Calculated properties

amorphous multicomponent oxide with In, Ga and Zn cations in a mole ratio of 5:1:6, In atom (neighbours O at 2.11, 2.11, 2.12, 2.18 and 2.18 Å; nearest metal Zn at 3.02 Å; 2.19 Å from the defect) at an O vacancy (charge +2; the missing O was bonded to 2 In and 2 Zn; nearest metals Zn at 2.1 Å, In at 2.2 Å, In at 2.3 Å, Zn at 2.4 Å and Zn at 3.2 Å) by HSE06 ΔSCF on r2SCAN geometries (remark: not checked against measurements; a learned potential made the glass; without the cell's charged background, about 0.2 eV higher per unit of positive charge) → In 3d core-level shift (CLS) from the mean In binding energy in the pristine film 0.11 eV
monoclinic hafnium oxide in P2₁/c, defect pair of a strontium-on-hafnium substitution and a titanium-on-hafnium substitution (SrHf–TiHf), charge -1, spin 1/2, about C1 symmetry, nucleus: Hf with 7 O at 2.04 to 2.21 Å, 2.16 Å from the atom with the most spin by r2SCAN on HSE06 geometries (remark: this charge is never the stable one; the isotropic part lacks core polarization) → ¹⁷⁷Hf Fermi contact hyperfine interaction -11.2 MHz, ¹⁷⁷Hf anisotropic hyperfine parameter b (A∥ = a + 2b) -0.57 MHz